Within PBEsol, BaVNiP2 (space group I-4m2) is found to have a bulk modulus B of 82 GPa.
LuTaS4 (space group P2/m, monoclinic) was studied in r2SCAN+D3(BJ), where its bulk modulus B equals 38 GPa.
PtGe (space group P63/mmc, hexagonal) was studied in r²SCAN, where its bulk modulus B equals 168 GPa.
Within PBEsol, Ru6Sn5P (space group Immm, orthorhombic) is found to have a bulk modulus B of 201 GPa.
Mg3Cd2ZnTe6 (space group P3m1, trigonal) was studied in r²SCAN, where its bulk modulus B equals 40 GPa.
Within SevenNet-0+D3(BJ) (machine-learned potential), NpI3 (space group P63/m, hexagonal) is found to have a bulk modulus B of 26 GPa.
PrMgPO (space group R-3m, rhombohedral) was studied in MACE-MPA-0 (machine-learned potential), where its bulk modulus B equals 92 GPa.
Pt7Pb (space group Fm-3m, cubic) (constrained to the Pt7Ge lattice) was studied in r²SCAN, where its bulk modulus B equals 315 GPa.
HfFeAs (space group P-62m) (on the lattice of NbFeAs) was studied in PBEsol, where its bulk modulus B equals 253 GPa.
V10Cr (space group C2/m, monoclinic) was studied in MACE-MPA-0 (machine-learned potential), where its bulk modulus B equals 200 GPa.
Within r²SCAN, CsCl-type ZrRh is found to have a bulk modulus B of 175 GPa.
Nb3ZnIn2 (space group P4/mmm, tetragonal) was studied in PBEsol, where its bulk modulus B equals 150 GPa.
CsIrS2 (space group P63/mmc, hexagonal) was studied in BEEF-vdW, where its bulk modulus B equals 66 GPa.
Fe2PtMnNi4 (space group P4/mmm) was studied in PBEsol, where its bulk modulus B equals 201 GPa.
ordered Sn0.5Ge0.5O2 (space group I41/amd, tetragonal) was studied in rigid-ion Morse (force field), where its bulk modulus B equals 197 GPa.
Within PET-OMat-S (machine-learned potential), SrY4Ag5 (space group P4/mmm) is found to have a bulk modulus B of 54 GPa.
AgScSe2 (space group P3m1, trigonal) was studied in r²SCAN, where its bulk modulus B equals 63 GPa.
Within PET-OMAD-S (machine-learned potential), ordered ScTe0.5Se0.5 (space group P4/mmm, tetragonal) is found to have a bulk modulus B of 80 GPa.
Cs4MoS4 (space group P-43m) was studied in MACE-MPA-0 (machine-learned potential), where its bulk modulus B equals 13 GPa.
YSbS (space group Pmmn) (on the lattice of YAsS) was studied in PET-OMAD-S (machine-learned potential), where its bulk modulus B equals 136 GPa.
Cs2MnCl4 (space group I4/mmm, tetragonal) was studied in PBEsol (remark: not the ground state), where its bulk modulus B equals 21 GPa.
C44H34N2S6 (space group P-1, triclinic) was studied in rVV10, where its bulk modulus B equals 11 GPa.
Within MACE-MPA-0 (machine-learned potential), Ta5Cr2 (space group C2/m, monoclinic) is found to have a bulk modulus B of 232 GPa.
In5P2AsSb2 (space group I-4m2, tetragonal) was studied in PBEsol, where its bulk modulus B equals 53 GPa.